Simulation summary

Compound & Space group & Theory & Result \\
\hline
SmCo3Ga2 & P6/mmm & DFT (r2SCAN) & √⟨u_c²⟩ of Sm at 298 K 0.099 Å; square root of the mean-square displacement (MSD) of Sm along an axis normal to c at 298 K 0.078 Å; √⟨u_c²⟩ of Co at 298 K 0.071 Å; square root of the mean-square displacement (MSD) of Co along an axis normal to c at 298 K 0.084 Å; √⟨u_c²⟩ of Ga at 298 K 0.075 Å; square root of the mean-square displacement (MSD) of Ga along an axis normal to c at 298 K 0.086 Å \\
NiV$_{3}$O$_{8}$ & P1 & r2SCAN+U & average phonon frequency of the Ni atoms 229 cm⁻¹; average phonon frequency of the V atoms 336 cm⁻¹; average phonon frequency of the O atoms 446 cm⁻¹ \\